Computed values

Within PBEsol, polar orthorhombic (Pca21) HfO₂ with Y on 3.12% of the cation sites and H on 1.56% of the anion sites (σ = 0, one Hf₃₁YO₆₃H SQS supercell, coherent polarization reversal with polar/spacer layer exchange) (remark: the same calculation in r2SCAN+rVV10 missed its lab check; another path to the same state is lower; real films switch at far lower fields) is found to have an intrinsic coercive field from the maximum slope of the switching path, forward of 17.0 MV/cm and a theoretical intrinsic coercivity from the steepest slope of the polarization-reversal path, backward of 15.8 MV/cm.
Within harmonic transition-state theory on optB88-vdW//rev-vdW-DF2, SiH₃Cl(ads) → SiH₂Cl(ads) + H(ads) on C54 TiSi₂(111) (Si termination, N(CH₃)₂ precoverage 3.7 nm⁻²) (1.36 nm² of surface per periodic cell) (remark: the same calculation in rev-vdW-DF2 missed its lab check on clean surfaces' barriers; the layer rearranges into a higher form than its reference, and a lower one may exist; no saddle, as the path falls straight to the products) is found to have a base-10 logarithm of the per-site reverse rate constant in s⁻¹ at 300 °C and unit coverages of 8.4.
Within HSE06, carbon at an interstitial site (Cᵢ) in InAl₃P₄ (P4̄3m) (atomically ordered alloy, each species in equilibrium with its pure elemental phase) (remark: a lower state may be missing; not checked against measurements) is found to have a formation energy with the Fermi level at midgap of 4.24 eV, a q minimizing the formation energy E_f(q) at EF = Eg/2 above the VBM of 1 e, a charge-state +2 formation energy (EF at the VB maximum) of 2.87 eV, a charge-state +1 formation energy (EF at the VB maximum) of 3.04 eV, a charge-state 0 formation energy (EF at the VB maximum) of 4.39 eV and a charge-state -1 formation energy (EF at the VB maximum) of 6.13 eV.
an adsorbed oxygen atom on an iridium (111) surface already carrying 1.9 cyclopentadienyl ligands per square nanometer (1.61 nm² of surface per periodic cell) was studied in rev-vdW-DF2 (remark: this method missed its lab check on clean surfaces; the layer has a lower arrangement that the search missed), where its formation energy relative to H₂O(g) and H₂(g) equals 0.44 eV.
Within r2SCAN+rVV10//rev-vdW-DF2, the reaction SiH4* → SiH3* + H* on Si-terminated PtSi(011) (axes b < a < c) precovered with 6.3 Cl per nm² (1.58 nm² cell) (remark: not checked against measurements; the surface itself rearranges) is found to have a reaction energy at infinite separation of the adsorbed species of -0.23 eV.
An F atom (in BF2; bonded to B, and to Al of the surface) of reacted BF3 (split into BF2 (on Al and N) and F (on Al)) on clean AlN(101̄0) (1.08 nm⁻² coverage) was studied in r2SCAN ΔSCF on r2SCAN+rVV10 geometries (remark: its lab check passed, but had no case like this; other products may be lower), where its F 1s BE (vs. E_vac of the adsorbate-free surface, one-point calibration to experiment) equals 693.31 eV.
The etch step (*O)3SiF + HCl(g) → (*O)2SiClF + *OH (HCl breaking the Si-O back bond; once the site has reacted with 1 HF) on bare α-quartz SiO2(0001), closed by siloxane bridges (1.44 nm² cell) was studied in r2SCAN+rVV10 (remark: one edge is a state of the slab's back), where its calculated thin-slab bandgap (before the etch step, surface states included) equals 6.24 eV, its calculated energy gap Eg of the thin slab with its surface states at the transition state equals 5.22 eV and its calculated post-reaction thin-slab bandgap (products adsorbed, surface states included) equals 6.03 eV.
an O vacancy plus H close to the interface between orthorhombic-phase Hf₀.₅Zr₀.₅O₂(100) and amorphous SiO₂ (at a depth of 1.8 Å in orthorhombic Hf₀.₅Zr₀.₅O₂, measured from interface 1) was studied in HISS (remark: one site in one model; the same calculation in HSE06 missed its lab check), where its (+1/-1) charge transition level above the VBM of orthorhombic Hf₀.₅Zr₀.₅O₂ equals 5.49 eV.
Be,O-codoped wurtzite Al₀.₇₅Sc₀.₂₅N with 2.08% of the cation sites occupied by Be and 2.08% of the anion sites by O (σ = 0, Al₃₅Sc₁₂BeN₄₇O SQS (one configuration), homogeneous P reversal, wurtzite → h-BN-like → inverted wurtzite) was studied in HSE06 on r2SCAN+rVV10 geometries, where its calculated bandgap energy (at the transition state) equals 3.15 eV.
the product complex of the gas-phase ligand exchange Sn(CH3)4 + BH3 → SnH(CH3)3 + BH2CH3 (singlet) was studied in PBE0-D3(BJ)//ωB97X-D3(BJ) (remark: not checked against measurements), where its 298 K enthalpy referenced to the isolated reactants equals -91.0 kJ mol⁻¹.
Within PBEsol ΔSCF on HSE06 geometries, an O atom (bonded to 2 Si at 1.72 to 1.77 Å and 1 Hf at 2.49 Å; 2.3 Å from the defect's centre; 0.6 Å into the amorphous HfO2 from the interface) at an O vacancy (charge 0; 1.0 Å into the amorphous HfO2 from the interface) in a stack of HfO₂ film on the Si(001) substrate (remark: atoms' shifts narrowly missed their lab check; one small model of the interface) is found to have an O 1s binding energy shift relative to the average inside the defect-free amorphous HfO₂ of 1.13 eV, an initial-state contribution to the O 1s core-level shift relative to the mean line position inside defect-free amorphous HfO₂ of 1.32 eV and a final-state contribution to the O 1s core-level shift relative to the mean line inside defect-free amorphous HfO₂ of -0.19 eV.
An O atom (neighbours Ga at 1.88 Å (which has 4 O), Ga at 1.98 Å (4 O), Zn at 2.00 Å (4 O)) in amorphous Ga-Zn oxide (Ga:Zn = 5:1) (defect-free, quenched sample 8, 1 eV broadening, energy scale calibrated to ZnO's measured peak) was studied in LAK with a full core hole on r2SCAN geometries (remark: not checked against measurements; a learned potential made the glass), where its O K-edge absorption cross section at the 1st of 3 peaks equals 1.28 Mb, its O K-edge XAS peak cross-section (peak 2 of 3) equals 0.64 Mb and its photoabsorption cross-section σ at the 3rd of 3 O K-edge peaks equals 0.53 Mb.
The reaction La-O + HCl → La-Cl + H-O of one molecule with one La-O bond in non-crystalline LaAlO₃ (one site picked for a low TS, d(La–O) = 2.5 Å, CN(attacked La) = 6 O, CN(leaving O) = 1 Al + 3 La, angles to the bond at O = 91°, 111°, 141°) was studied in rev-vdW-DF2 on r2SCAN+rVV10 geometries (remark: the same calculation in r2SCAN+rVV10 missed its lab check on reaction energies; a learned potential made the glass; other bonds change too; the search is unsure in glasses with a metal; the molecule falls apart with no barrier), where its ΔrE relative to the infinitely separated molecule and glass, negative if exoergic equals -0.86 eV.
Within r2SCAN on HSE06 geometries, Al on Hf's site next to N on O's site in HfZrO4 (Pc) (polar orthorhombic phase, Hf and Zr in alternate (001) planes, charge +3, spin 1/2, on the O site with 2 Hf and 1 Zr at a mean 2.11 Å, about C1 symmetry, nucleus: O with 1 Al at 1.89 Å, 1 Hf at 2.15 Å and 2 Zr at 2.23 to 2.28 Å, 2.61 Å from the atom with the most spin) (remark: in a test radical the isotropic part was over 25% off the all-electron value) is found to have an isotropic hyperfine interaction with the oxygen-17 nucleus of -1.37 MHz and an anisotropic part b of the ¹⁷O hyperfine interaction (A∥ = a_iso + 2b) of -2.15 MHz.
Within PBEsol, Na/Ta co-doped CaTiO₃ perovskite (1 Na replacing Ca and 1 Ta replacing Ti per 8 f.u.) (SG P1, 1 SQS cell, unstressed, pc axes a ≤ b ≤ c) (remark: not checked against measurements) is found to have a cell parameter a of 3.809 Å, a lattice parameter b of 3.815 Å, a lattice parameter c of 3.829 Å and a cell volume per formula unit of 55.65 Å^3.
The recoil ejection of Zr from the surface of monoclinic ZrO₂(1̄11), initially bare, with O replaced by 2 F at 3.0 per nm² (Zr kicked along the outward surface normal, bonded by 4 Zr-O and 3 Zr-F bonds, 1.76 Å beneath the topmost atom, 1.33 nm² supercell, T = 0 K) was studied in r²SCAN, where its mean length of its Zr-O bonds to the surface before the kick equals 2.10 Å, its mean length of its Zr-F bonds to the surface before the kick equals 2.24 Å, its pre-kick Bader charge of the kicked Zr equals 2.72 e, its average net atomic charge (Bader) per F atom bonded to it before the recoil is applied equals -0.77 e and its average net atomic charge (Bader) per O atom bonded to it before the recoil is applied equals -1.31 e.
Within r2SCAN+rVV10, a single P adatom on uncoated ZrN(100) (remark: the program warned about an electronic state) is found to have a distance to the closest N atom at the energetically most favorable site of 1.78 Å, a perpendicular height over the clean surface's highest atom, in the most favorable site of 1.54 Å, a Bader charge at the preferred adsorption site of -0.38 e and an adatom local spin magnetic moment, magnitude, by Hirshfeld analysis at the energetically most favourable site of 0.00 Bohr magnetons.
SiMe3Cl adsorbed on β-Si3N4(10-10) with 4.5 NH2 and 4.5 NH per nm² (coverage 0.76 × 10¹⁴ cm⁻², molecular state) was studied in r2SCAN+rVV10, where its slab deformation energy equals 0.02 eV, its adsorbate deformation energy equals 0.01 eV, its interaction energy between the distorted adsorbate and distorted surface equals -0.63 eV and its nonlocal correlation contribution to the adsorption energy (dispersion) equals -0.37 eV.
Within r2SCAN with a full core hole, an O atom (neighbours Ga at 1.83 Å (which has 4 O), Ga at 1.89 Å (4 O), Ga at 1.92 Å (4 O); 2.22 Å from the defect) at an O vacancy (charge +2; the missing O was bonded to 3 Ga; nearest metals Ga at 2.0 Å, Ga at 2.1 Å, Ga at 2.2 Å, Ga at 2.9 Å and Ga at 3.5 Å) in amorphous In-Ga-Zn oxide (In:Ga:Zn = 1:4:1) (1 eV broadening, energy scale calibrated to ZnO's measured peak) (remark: not checked against measurements; a learned potential made the glass; includes a lasting rearrangement of the glass) is found to have an O K-edge absorption cross section at the 1st of 3 peaks of 1.41 Mb, an O K-edge XAS peak cross-section (peak 2 of 3) of 0.85 Mb and a photoabsorption cross-section σ at the 3rd of 3 O K-edge peaks of 0.49 Mb.
Within r2SCAN on HSE06 geometries, the aluminum–aluminum complex (Al_Si–Al_Si) in 4H-SiC (P6₃mc) (4H, charge 0, S = 1, kk configuration (both on quasi-cubic Si sites), approximately Cs symmetry) (remark: the ground state is unsure; probably depends on the cell's size) is found to have an integrated spin density summed over all Al sites of 0.05 electrons, an integrated spin density summed over all C sites of 1.91 electrons and an integrated spin density summed over all Si sites of 0.04 electrons.
O diffusion along the metastable form of the coincidence interface of Mo(110) with two sheets of graphene (supercell with 16:22 surface unit cells, rotation angle 6.2°, in-plane strains in graphene of -0.1% and -2.6%) was studied in rev-vdW-DF2 (remark: the same calculation in r2SCAN missed its lab check; an idealized interface; some host atoms leave their sites in the lowest form; the clean interface may be only metastable), where its oxygen interstitial migration energy in the [1̄11] direction equals 1.77 eV and its oxygen interstitial migration energy in the [11̄2] direction equals 1.77 eV.
A top Hf atom (originally bonded to 4 O and 3 Cl) carrying 1 CH3COO (the surface has 1 Cl fewer) on chlorinated m-HfO₂(1̄11) with 9.2 Cl/nm² (simulation cell with a 1.31 nm² cross-section parallel to the surface) was studied in r2SCAN+rVV10 (remark: includes the strain of a crowded layer), where its q_Bader(Hf) equals 2.56 e, its net Bader charge of all ligands equals -0.69 e, its outward displacement Δz of the hafnium atom equals 2.67 Å, its length of the shortest bond between Hf and a surface atom equals 2.07 Å and its number of bonds still linking the Hf atom to the surface equals 2.
Within B3LYP-D4/C-PCM, the oxidation of the Ge–Ge bond in the germanium cluster model Ge(OH)F₂–GeH₃ by peracetic acid in aqueous solution (reactants plus 3 explicit H2O, etchant conc. 1 M, multistep oxidative route) (remark: this method missed its lab check; B3LYP-D4 and ωB97M-V disagree, so the saddle may be misplaced; ωB97M-V's barriers for Ge and SiGe are far above those from measured etch rates) is found to have a free-energy increase ΔG at 25 °C between the two states identified by ωB97M-V as setting the barrier of 57.8 kJ mol⁻¹.
A C atom (in C9H21O3Ti; bonded to H, O and 2 C; one of 3 alike) of the adsorbed product of the step Ti(OiPr)4 → Ti(OiPr)3* + OiPr* on clean TiN(100) (0.86 nm⁻² coverage) was studied in PBEsol ΔSCF on r2SCAN+rVV10 geometries (remark: not checked against measurements; not fully relaxed in its magnetic state; the product may have lower forms; the hole is probably overscreened in this small cell), where its core-level C 1s binding-energy shift (relative to C bonded to H, O and 2 C in gaseous Ti(OiPr)4, after adding the adsorbate-free surface's work function) equals -1.22 eV.